We ran RPBE on rescaled r2SCAN geometries on a free-standing 1.76 nm thick (11-20) film of TaN (P-6m2) (12 atomic layers) (remark: this method missed its lab check on elements' work functions) and found that its work function is 4.15 eV.
We ran RPBE//r2SCAN+rVV10 on initially bare Pd(110), after adsorbing 14.0 Cl per nm² (0.86 nm² cell) (remark: a rebuilt layer, which a real surface needn't reach; its electronic state is in doubt; r2SCAN+rVV10 missed its lab check on level shifts; r2SCAN+rVV10's magnetism here may be an artefact) and found that its work function is 5.91 eV and its change in work function from the unmodified surface is 1.35 eV.
We ran RPBE//r2SCAN+rVV10 on initially bare Al(110), after adsorbing 2.2 S per nm² (0.90 nm² cell) (remark: r2SCAN+rVV10 missed its lab check on level shifts) and found that its work function is 4.15 eV and its change in work function from the unmodified surface is 0.12 eV.
We ran r2SCAN+rVV10 on a full inhibitor layer of butyltrihydroxysilane (bound by Si(nBu)(OH)3 → SiC4H11O3* + ½ H2) on bare Cu(111) (1.48 nm² cell, 5.4 molecules per nm²) (remark: some protons have moved) and found that its work function is 4.00 eV.